Simulation summary

## Ba<sub>2</sub>In (P-62m, #189)
r2SCAN results
elastic constant C11: 16.64 GPa
elastic constant C12: 23.78 GPa
elastic constant C13: 11.99 GPa
elastic constant C33: 29.16 GPa
elastic constant C44: 11.98 GPa

## AuCu (Pm-3m)
EAM (force field) results
elastic constant C11: 111.1 GPa
elastic constant C12: 121.7 GPa
elastic constant C44: 71.81 GPa

## GaAlNSb (P3m1, #156)
PET-OMAD-S (machine-learned potential) results
remark: doubtful: the cell is unstable against strain in DFT
elastic constant C11: 159.9 GPa
elastic constant C12: 79.27 GPa
elastic constant C13: 26.90 GPa
elastic constant C33: 98.42 GPa
elastic constant C44: -40.19 GPa

## PtNi<sub>3</sub>Al<sub>4</sub> (Im-3m, #229)
EAM (force field) results
elastic constant C11: 105.7 GPa
elastic constant C12: 116.7 GPa
elastic constant C44: 60.49 GPa

## CrIr<sub>2</sub>Ge (Fm-3m, #225)
r2SCAN results
remark: doubtful: the cell is unstable against strain in DFT
elastic constant C11: 189.9 GPa
elastic constant C12: 276.3 GPa
elastic constant C44: 98.34 GPa

## Mn<sub>2</sub>CoMg (F-43m, #216)
SevenNet-0 (machine-learned potential) results
remark: not the ground state
elastic constant C11: 33.89 GPa
elastic constant C12: 44.75 GPa
elastic constant C44: 13.61 GPa

## Ba<sub>2</sub>NiAs<sub>2</sub> (I4/mmm, #139)
PET-OMat-S (machine-learned potential) results
elastic constant C11: 54.44 GPa
elastic constant C12: 30.66 GPa
elastic constant C13: 2.31 GPa
elastic constant C33: 67.39 GPa
elastic constant C44: -6.02 GPa

## V<sub>2</sub>NbCu<sub>3</sub> (P4/mmm, #123), at the lattice parameters of V<sub>2</sub>NbIr<sub>3</sub>
SevenNet-0 (machine-learned potential) results
elastic constant C11: 107.4 GPa
elastic constant C12: 101.2 GPa
elastic constant C13: 114.2 GPa
elastic constant C33: 125.2 GPa
elastic constant C44: 83.13 GPa

## NaCu2VTe4 (P-42m)
MACE-MPA-0 (machine-learned potential) results
elastic constant C11: 37.37 GPa
elastic constant C12: 4.23 GPa
elastic constant C13: 4.61 GPa
elastic constant C33: 7.23 GPa
elastic constant C44: -3.49 GPa

## MoPtPdCu (F-43m, #216)
PBEsol results
remark: doubtful: the cell is unstable against strain in DFT
elastic constant C11: 168.6 GPa
elastic constant C12: 270.5 GPa
elastic constant C44: 76.04 GPa

## Ti<sub>3</sub>NbAl<sub>2</sub> (P4/mmm, #123)
PET-OMat-S (machine-learned potential) results
elastic constant C11: 122.0 GPa
elastic constant C12: 126.3 GPa
elastic constant C13: 95.77 GPa
elastic constant C33: 149.1 GPa
elastic constant C44: 74.62 GPa

## ScPd<sub>3</sub>B (Pm-3m, #221), at the lattice parameters of LaPd<sub>3</sub>B
PET-OMat-S (machine-learned potential) results
elastic constant C11: 130.5 GPa
elastic constant C12: 51.71 GPa
elastic constant C44: -8.31 GPa

## CsCl-type lanthanum monophosphide
PBEsol results
remark: doubtful: the cell is unstable against strain in DFT
elastic constant C11: 123.5 GPa
elastic constant C12: 56.76 GPa
elastic constant C13: 55.23 GPa
elastic constant C33: 126.5 GPa
elastic constant C44: -15.13 GPa

## AgZnAs (P6<sub>3</sub>mc, #186)
PBEsol results
remark: doubtful: the cell is unstable against strain in DFT
elastic constant C11: 106.0 GPa
elastic constant C12: 129.9 GPa
elastic constant C13: 38.12 GPa
elastic constant C33: 72.68 GPa
elastic constant C44: 15.25 GPa

## CaSc2Te4 (I422)
r2SCAN results
remark: doubtful: the cell is unstable against strain in DFT
elastic constant C11: 17.41 GPa
elastic constant C12: 33.13 GPa
elastic constant C13: 12.84 GPa
elastic constant C33: 82.33 GPa
elastic constant C44: -6.26 GPa

## Lu5CSe4 (I4), on the lattice of La5CSe4
SevenNet-0 (machine-learned potential) results
elastic constant C11: 8.89 GPa
elastic constant C12: 3.11 GPa
elastic constant C13: 16.22 GPa
elastic constant C33: 35.83 GPa
elastic constant C44: 21.68 GPa

## CrMn3 (Pm-3m)
MACE-MPA-0 (machine-learned potential) results
elastic constant C11: 77.15 GPa
elastic constant C12: 89.45 GPa
elastic constant C44: 86.63 GPa

## Ba2CaF6 (I4/mmm)
PET-MAD-S 1.6 (machine-learned potential) results
elastic constant C11: 130.2 GPa
elastic constant C12: 4.57 GPa
elastic constant C13: 42.96 GPa
elastic constant C33: 48.80 GPa
elastic constant C44: -78.31 GPa

## Ge<sub>5</sub>MoRh<sub>4</sub> (P4/mmm, #123)
PET-OMat-S (machine-learned potential) results
elastic constant C11: 181.5 GPa
elastic constant C12: 188.4 GPa
elastic constant C13: 121.9 GPa
elastic constant C33: 275.7 GPa
elastic constant C44: 16.00 GPa

## NbSTe (F-43m, #216)
HSE06 results
remark: doubtful: the cell is unstable against strain in DFT
elastic constant C11: -19.61 GPa
elastic constant C12: 78.07 GPa
elastic constant C44: -67.60 GPa

## ZrTa<sub>3</sub> (Fm-3m, #225)
SevenNet-l3i5 (machine-learned potential) results
elastic constant C11: 168.3 GPa
elastic constant C12: 154.4 GPa
elastic constant C44: -21.21 GPa

## Ac<sub>2</sub>SiI<sub>2</sub> (P-3m1, #164), at the lattice parameters of Ac<sub>2</sub>SiBr<sub>2</sub>
SevenNet-0+D3(BJ) (machine-learned potential) results
elastic constant C11: 73.63 GPa
elastic constant C12: 65.92 GPa
elastic constant C13: 75.81 GPa
elastic constant C33: 81.84 GPa
elastic constant C44: 46.53 GPa

## BaAgZn<sub>6</sub> (P4/mmm, #123)
PET-MAD-S 1.6 (machine-learned potential) results
remark: doubtful: the cell is unstable against strain in DFT
elastic constant C11: 89.81 GPa
elastic constant C12: 18.49 GPa
elastic constant C13: 40.21 GPa
elastic constant C33: 76.44 GPa
elastic constant C44: -3.06 GPa

## TiInF<sub>6</sub> (R-3m, #166)
SevenNet-l3i5 (machine-learned potential) results
remark: doubtful: the cell is unstable against strain in DFT
elastic constant C11: -54.35 GPa
elastic constant C12: 199.3 GPa
elastic constant C13: 50.84 GPa
elastic constant C33: 86.97 GPa
elastic constant C44: -24.48 GPa